First-principles data

amorphous Si₃N₄ with 4.3×10¹⁴ cm⁻² NH₂ and 4.3×10¹⁴ cm⁻² NH, reaction N-H* + MoO2Cl2 → N-MoO2Cl* + HCl at a full inhibitor layer of dichlorodimethylsilane (bound by SiMe2Cl2 + H* → SiC2H6Cl* + HCl; 2.6 per nm²), less one molecule per cell,, 1.16 nm² cell; rev-vdW-DF2//r2SCAN+rVV10 (remark: not checked against measurements; from a constrained structure, not a true saddle; its edge-sharing tetrahedra may be unusually reactive; one patch of a glass that a learned potential made; the products lie above the transition state; the slab has a lower form); E_TS relative to the separated reactants -0.40 eV
OH-terminated amorphous SiO₂ (4.1 OH nm⁻²), reaction O-H* + Mo(NtBu)2(NMe2)2 → O-Mo(NtBu)(NHtBu)(NMe2)2* (Mo(NtBu)2(NMe2)2 = bis(tert-butylimido)bis(dimethylamido)molybdenum), 1.45 nm² cell; ωB97M-V//r2SCAN+rVV10 (remark: r2SCAN+rVV10 missed its lab check on barriers; a lower path may exist; one patch of a glass that a learned potential made; the reference surface relaxed to a lower form; the slab has a lower form); E_TS relative to the separated reactants -1.14 eV
pristine Cu(111), reaction HfCp(NMe2)3 → Hf(C5H5)(NMe2)2* + NMe2* (HfCp(NMe2)3 = (cyclopentadienyl)tris(dimethylamido)hafnium) at a full inhibitor layer of hexanethiol (bound by HexSH → C6H13S* + ½ H2; 6.1 per nm²), less one molecule per cell,, 1.48 nm² cell; optB88-vdW//r2SCAN+rVV10 (remark: not checked against measurements; a lower path may exist; a surface atom is drawn up, over an unknown barrier; from a constrained structure, not a true saddle; the inhibitors move aside, over an unknown barrier); E_TS relative to the separated reactants 6.98 eV; reaction barrier from the adsorbed state 7.81 eV; transition-state energy difference between the inhibited and uninhibited surfaces (inhibited − uninhibited, each at its best site) 7.38 eV
amorphous Si₃₆N₂₂C₂₈H₅₄ (SiCN:H, [H] = 39 at.%), reaction Si-C + CH3OH → Si-OCH3 + H-C of one molecule with one Si-C bond, at one 1.92 Å bond picked for a low transition state, with the attacked Si bonded to 2 N and 2 C, and the leaving C to 1 H and 3 Si at angles of 93°, 102° and 146° to the bond; PBE0-D3(BJ) on r2SCAN+rVV10 geometries (remark: barely checked against measurements; the glass is a bond-switching model; probably about 0.2 eV too low, to judge by coupled cluster on molecules); transition-state energy relative to the gas-phase molecule and pristine glass 0.40 eV; barrier height from the molecule's lowest-energy configuration adjacent to the bond 0.97 eV
pristine Ru(0001), reaction HfCp(NMe2)3 → Hf(C5H5)(NMe2)2* + NMe2* (HfCp(NMe2)3 = (cyclopentadienyl)tris(dimethylamido)hafnium) at a full inhibitor layer of butylphosphonic acid (bound by BuPO3H2 → PC4H10O3* + ½ H2; 5.7 per nm²), 1.57 nm² cell; rev-vdW-DF2//r2SCAN+rVV10 (remark: not checked against measurements; a surface atom is drawn up, over an unknown barrier; the reference layer relaxed to a lower form; the top may be a constrained point on the way into the layer); E_TS relative to the separated reactants 6.05 eV; transition-state energy difference between the inhibited and uninhibited surfaces (inhibited − uninhibited, each at its best site) 7.82 eV
OH-terminated amorphous HfO₂ (6.7 OH nm⁻²), reaction O-[C3H7Cl2Si]* + HfCp(NMe2)3 → O-Hf(C5H5)(NMe2)2* + [C3H7Cl2Si]NMe2 (HfCp(NMe2)3 = (cyclopentadienyl)tris(dimethylamido)hafnium) at a full inhibitor layer of trichloro(propyl)silane (bound by Si(nPr)Cl3 + H* → SiC3H7Cl2* + HCl; 2.5 per nm²), 1.19 nm² cell; r2SCAN+rVV10 (remark: not checked against measurements; from a constrained structure, not a true saddle; one patch of a glass that a learned potential made); E_TS relative to the separated reactants 2.85 eV; reaction barrier from the adsorbed state 3.63 eV
TiN(100) (clean surface), reaction Ru(tmm)(CO)3 → Ru(tmm)(CO)2* + CO* (Ru(tmm)(CO)3 = tricarbonyl(trimethylenemethane)ruthenium) at a full inhibitor layer of N,N-dimethylaniline (bound by PhNMe2 → C8H10N* + ½ H2; 2.2 per nm²), less one molecule per cell,, 1.78 nm² cell; rev-vdW-DF2//r2SCAN+rVV10 (remark: not checked against measurements; its electronic state is in doubt); E_TS relative to the separated reactants -0.36 eV; reaction barrier from the adsorbed state 0.45 eV; transition-state energy difference between the inhibited and uninhibited surfaces (inhibited − uninhibited, each at its best site) -0.06 eV; reaction energy with the products still adsorbed, referenced to the separated reactants -0.47 eV
amorphous Al2O3 with 7.2 OH per nm², reaction WCl5 → WCl4* + Cl*, 1.11 nm² cell; r2SCAN+rVV10 (remark: this method missed its lab check on barriers; a higher saddle may lie on the way; an unconfirmed saddle; one patch of a glass that a learned potential made; other bonds change too; the slab has a lower form); E_TS relative to the separated reactants -1.81 eV
amorphous SiOCN with 11 at.% H (Si₄₀O₄₀N₁₈C₁₀H₁₄ model), reaction Si-C + H2 → Si-H + H-C of one molecule with one Si-C bond, mean over 3 typical bonds; r2SCAN+rVV10 (remark: barely checked against measurements; the glass is a bond-switching model; probably about 0.2 eV too low, to judge by coupled cluster on molecules); transition-state energy relative to the gas-phase molecule and pristine glass 3.04 eV; barrier height from the molecule's lowest-energy configuration adjacent to the bond 2.53 eV
pristine Mo(110), reaction Mo(NMe2)4 → Mo(NMe2)3* + NMe2* (Mo(NMe2)4 = tetrakis(dimethylamido)molybdenum) at a full inhibitor layer of acetylacetone (enol) (bound by Hacac → C5H7O2* + ½ H2; 3.3 per nm²), 1.54 nm² cell; rev-vdW-DF2//r2SCAN+rVV10 (remark: not checked against measurements; from a constrained structure, not a true saddle; the inhibitors move aside, over an unknown barrier); E_TS relative to the separated reactants 4.54 eV; reaction barrier from the adsorbed state 5.16 eV; transition-state energy difference between the inhibited and uninhibited surfaces (inhibited − uninhibited, each at its best site) 8.39 eV
pristine W(110), reaction [C6H4N3]H* + Hf(NMe2)4 → [C6H4N3]Hf(NMe2)3* + HNMe2 (Hf(NMe2)4 = tetrakis(dimethylamido)hafnium) at a full inhibitor layer of benzotriazole (bound by benzotriazole → C6H5N3*; 2.0 per nm²), 1.48 nm² cell; r2SCAN+rVV10 (remark: not checked against measurements); E_TS relative to the separated reactants -0.82 eV; reaction barrier from the adsorbed state 0.30 eV; reaction energy with the products still adsorbed, referenced to the separated reactants -1.73 eV; ΔE_r for non-interacting reactants going to non-interacting products -1.06 eV
model Ru native oxide: disordered RuO₂ overlayer on Ru(0001), 3.8 OH per nm², reaction O-H* + MoOF4 → O-MoOF3* + HF, 1.57 nm² cell; RPBE//r2SCAN+rVV10 (remark: r2SCAN+rVV10 missed its lab check on barriers; its electronic state is in doubt; one patch of a glass that a learned potential made); E_TS relative to the separated reactants 0.25 eV